At the r²SCAN+rVV10 level, the etch step (*O)2ZrF2 + HF(g) → (*O)ZrF3···*OH (HF adding across the Zr-O back bond; once the site has reacted with 1 HF; Zr in place of the reacting Si atom; the site also has a dative bond to *OH) on OH-terminated α-cristobalite SiO2(101) (4.9 single silanols/nm²) (A = 1.63 nm² per surface cell) shows a Zr-F separation at the saddle point (bond formed in the reaction) of 2.21 Å, an O-H separation at the saddle point (bond formed in the reaction) of 1.27 Å, a fluorine-hydrogen distance in the transition-state geometry, for the bond that breaks of 1.11 Å and a lower bound on the barrier's imaginary frequency along the reaction coordinate at the transition state of 375 cm⁻¹.
At the r²SCAN+rVV10 level, the etch step *ZrF5 + *O + HF(g) + H2O(g) → *ZrF5-F + *O-H + H2O(g) (HF splitting its H-F bond over ZrF5 and O, with H2O as the proton's relay) on fluorinated monoclinic ZrO2(-111), with 18.0 F per nm² (1.33 nm² cell) (remark: other bonds change too; the saddle covers only a later part of the step; the saddle may be that of another motion; the surface is metastable, as it has a lower form) shows a Zr-F separation at the saddle point (bond formed in the reaction) of 1.91 Å, a O-H distance at the transition state (a bond that the reaction forms, shorter of two) of 0.96 Å, a O-H distance at the transition state (a bond that the reaction forms, longer of two) of 1.03 Å, a fluorine-hydrogen distance in the transition-state geometry, for the bond that breaks of 3.22 Å, an oxygen-hydrogen distance in the transition-state geometry, for the bond that breaks of 1.52 Å and a lower bound on the barrier's imaginary frequency along the reaction coordinate at the transition state of 59 cm⁻¹.